Simulation summary

formula & method & remark & ΔE of reaction with adsorbates at infinite separation [eV] \\
\hline
bond scission of adsorbed RuF₄ that gives RuF₃* and F* on ruthenium (0001) & RPBE//rev-vdW-DF2 & this method puts whole depositions too far uphill & -0.64 \\